Simulation summary

RuCo₂Cu [Cm, #8], +3% (100) biaxial strain / LDA / average DOS within approximately ±0.2 eV of the Fermi level: 1.499 states/eV per atom / average v_F: 2.034 10⁵ m/s / spin polarization near the Fermi level: -28.51 % / largest local magnetic moment (spin contribution): 1.510 μB
GeSi3C3Sn [Cm], -0.5% biaxial strain in the (100) plane / r2SCAN / longest center-to-vertex distance in the Ge coordination polyhedron: 2.494 Å / strain along the (100) plane normal: 0.138 %
HgZn₅Se₃Te₃ [P3m1, #156] / WC / calculated energy gap: 0.00 eV
Ru4Pt [I4/mmm] / PET-OMat-S (machine-learned potential) / lowest q = 0 optical phonon frequency ν_opt (minus sign if imaginary): 91.69 cm⁻¹